At the GGA-PBEsol level, CsKH₂Br₄ in I422 shows a lowest ω_opt(Γ) (< 0 if imaginary) of 24.28 cm^-1, a one-third of the trace of the high-frequency dielectric tensor of 2.903, a long-wavelength index of refraction (isotropic average) of 1.704 and a birefringence Δn (ne − no) of -0.175.